Simulation summary

formula & space group & system & theory & remark & result \\
\hline
amorphous InGaZnO_x (In/Ga/Zn molar ratio 1/4/1) & - & Ga atom (bonded to 4 O; 2.60 Å from the defect) at interstitial H (charge -1; as a hydroxyl; nearest metals Ga at 2.3 Å, Zn at 2.6 Å, Ga at 2.6 Å, In at 2.8 Å and Zn at 2.9 Å) & LAK on r²SCAN geometries & such values missed their lab check; a learned potential made the glass; metals trap two of the electrons, and in HSE06 such forms are almost never as stable as charge +1; includes a lasting rearrangement of the glass & ⁷¹Ga quadrupole coupling C_Q (eQV_zz/h) -19.8 MHz \\
amorphous Ga-Zn oxide (Ga:Zn = 2:1) & - & O atom (bonded to 1 Ga and 3 Zn; 3.22 Å from the defect) at an O vacancy (charge +2; the missing O was bonded to 2 Ga and 1 Zn; nearest metals Zn at 1.8 Å, Ga at 2.1 Å, Ga at 2.6 Å, Zn at 3.0 Å and Ga at 3.3 Å) & r2SCAN & not checked against measurements; a learned potential made the glass; without the cell's charged background, about 0.2 eV higher per unit of positive charge; with the core hole its sign may differ & initial-state ΔBE(O 1s) vs. the O mean in the defect-free film 1.03 eV; defect-induced initial-state shift in the O 1s binding energy of the same atom 0.02 eV \\
bixbyite In2O3 & Ia-3 & Se on O's site, net spin 1 μB at charge +3 and 0 μB at charge +2, in a metastable form at charge +3 & DD-r²SCAN & it has rearranged away from the named sites; one charge is never the lowest (negative U); such barriers missed their lab check, and real ones can be far lower & Marcus barrier for electron capture in charge state +3 1.52 eV \\
3C-GaP & - & H-Cd pair (Hᵢ–Cd_Ga), charge 0, atom: P with 1 H at 1.40 Å and 3 Ga at 2.36 Å, 1.4 Å from the defect & HSE06 ΔSCF on r²SCAN geometries & such values missed their lab check, which had only other elements; one k-point can split like atoms by about 0.3 eV & P 2p core-level shift relative to the perfect crystal 0.63 eV \\
F on O's site in amorphous In-Ga-Zn oxide (In:Ga:Zn = 5:1:3) & - & at an O site originally bonded to Ga at 1.92 Å, Zn at 2.14 Å, In at 2.26 Å, In at 2.28 Å & HSE06 & a learned potential made the glass; not checked against measurements; one site in one model & Fermi level, counted upwards from the conduction band minimum, at which the ion takes two electrons and parts into a neutral O vacancy and a distant ion (charge +1) 0.93 eV \\
amorphous In-Zn oxide (In:Zn = 5:1) & - & In atom (bonded to 6 O; 3.13 Å from the defect) at interstitial H (charge -1; as H on metal; nearest metals In at 1.8 Å, In at 2.3 Å, In at 2.5 Å, In at 3.1 Å and In at 3.1 Å) & r2SCAN & such values missed their lab check, which had only other elements; a learned potential made the glass; usually not the lowest form at this charge; includes a lasting rearrangement of the glass & ¹¹⁵In nuclear quadrupole coupling constant (C_Q) -213 MHz; asymmetry η_Q of the quadrupole coupling tensor 0.31 \\
CH3CCHCCH2 adsorbed on Al/Cu-terminated θ-CuAl2(101) & - & - & RPBE//rev-vdW-DF2 & the same calculation in rev-vdW-DF2 missed its lab check & formation energy relative to CH₄(g) and H₂(g) 6.75 eV \\
hydroxylated β-Ga2O3(010), with 5.8 terminal OH and 5.8 bridging OH per nm² & - & reaction O-H* + GaI3 → O-GaI2* + HI (first ligand exchange), 1.37 nm² cell & RPBE//r²SCAN+rVV10 & r2SCAN+rVV10 missed its lab check on barriers; a lower path may exist & activation barrier relative to the adsorbed state 1.58 eV; apparent activation energy (TS relative to the separated reactants) 1.92 eV; reverse barrier from the adsorbed products 1.23 eV; overall barrier height, largest energy difference between any state and a later, higher one, counting desorption 1.92 eV \\
complex of F with a Ge dangling bond (three Ge neighbors) in the vicinity of the Ge(001)/GeO₂ interface & - & at a depth of 1.4 Å in the Ge from interface 2 & r2SCAN & one site in one model; shallow levels aren't counted; a lower structure may be missing & Fermi-level-independent charge state within the band gap of Ge 0.00 e \\
a-InGaZnO₄ terminated by OH at an areal density of 6.9 nm⁻² & - & band of the bend of OH bonded to Ga and Hf (the lower in wavenumber of 2 such; one mode per cell) at the reacting site after the step O-HfCl3* + H2O → O-HfCl2(OH)* + HCl (earlier: HfCl4 binds at O-H and loses Cl as HCl), 1.2 nm² supercell & PBEsol & not checked against measurements; one small patch, and a learned potential made the glass; other bonds also changed, which the equation doesn't show; the product may have lower forms; rough, from few k-points & absolute IR intensity A per cell (E ∥ surface, both directions summed) 620 km/mol \\
Ti-doped InAs (F-43m, 5.6×10²⁰ cm⁻³, 3.12% of In sites substituted) & - & periodic charge-neutral dopants, lattice of the undoped crystal from vdW-corrected r2SCAN (rVV10), site point group -42m, no spin-orbit coupling & TASK on r²SCAN geometries & not checked against measurements; another form is close in energy, and other methods may prefer it; other states lie between the host-like edges & calculated bandgap shift upon doping, measured between the host-like band edges 0.196 eV \\
amorphous In-Zn oxide (In:Zn = 1:5) & - & Zn atom (bonded to 4 O; 1.98 Å from the defect) at an O vacancy with one H 4.0 Å away (charge -1; as H on metal; the missing O was bonded to 4 Zn; the metals nearest to the vacant site are In at 1.9 Å, Zn at 2.0 Å, Zn at 2.0 Å, Zn at 2.0 Å and In at 3.2 Å) & LAK on r²SCAN geometries & such values missed their lab check; a learned potential made the glass; it may ionize in a larger cell; metals trap two of the electrons, and in HSE06 such forms are almost never as stable as charge +1 & C_Q(⁶⁷Zn) -16.0 MHz \\
pristine platinum (111) substrate & - & C atom (bonded to H and 2 C, and to Pt of the surface; one of 3 alike) of intact adsorbed pyridine, coverage = 0.94/nm2 & RPBE ΔSCF on r²SCAN+rVV10 geometries & its lab check passed, but had no case like this & binding energy of the C 1s photoemission line (zero at the Fermi level, calibrated using one measured line) 284.35 eV \\
amorphous indium gallium oxide with an atomic In:Ga ratio of 1:1 & - & O atom (bonded to 3 In and 1 Ga at 1.90 to 2.32 Å), defect-free quenched configuration #8 & LAK on r²SCAN geometries & such values missed their lab check; a learned potential made the glass & C_Q(¹⁷O) -2.74 MHz \\
subsurface interstitial H under the Co/Si-terminated CoSi2(110) surface & - & the most weakly bound atom of an adsorbed layer of 9.9 H atoms/nm² (8 per cell), with the others left on the surface, most stable site up to 2.15 Å deep & rev-vdW-DF2 & - & maximum host-atom displacement induced by all H atoms in the cell 0.70 angstrom; host-lattice strain energy per cell due to all H atoms 0.91 eV \\
hydroxylated monoclinic ZrO₂ (1̄11) facet with 4.5 μ-OH groups per nm² & - & O atom (in C12H10Co2O6; bonded to C, and to Zr of the surface) of reacted dicobalt hexacarbonyl tert-butylacetylene (rearranged), coverage = 0.75/nm2 & PBEsol ΔSCF on r²SCAN+rVV10 geometries & not checked against measurements; other products may be lower & core-level O 1s binding-energy shift (relative to O bonded to C in gaseous CCTBA) -3.09 eV \\